Simulation summary

According to r2SCAN (Freysoldt), three-coordinate oxygen vacancy neighboring titanium and scandium in HfO₂ at a relative chemical potential Δμ(O) of −2.6 eV has a first-electron lattice relaxation energy E_rel of 0.996 eV, a vertical trap depth of the first electron of 2.61 eV and a binding energy E_b of 1.36 eV.